[rev-vdW-DF2] Rh–ring bond cleavage in Rh(cyclo[CCHCHCHCH])(CO)2* on Rh(100) to give adsorbed Rh(CO)2 and adsorbed cyclo[CCHCHCHCH]: Rh-C bond length in the transition state (breaking bond) = 2.92 Å, abs(ν_imag) at the TS, rigid slab = 57 cm-1, q_Bader(ads) at the TS = -0.59 e, ZPE correction to the forward barrier = -0.02 eV